Calculated properties

| crystal | system | theory | remark | ΔBE(In 3d) relative to the In mean in the defect-free film [eV] |
|---|---|---|---|---|
| amorphous InGaZnO4 (cooled at 270 K/ps) | In atom (neighbours O at 2.07, 2.08, 2.09, 2.14 and 2.26 Å; nearest metal Zn at 2.95 Å), defect-free, quenched sample 2 | HSE06 ΔSCF on r2SCAN geometries | not checked against measurements; a learned potential made the glass | -0.06 |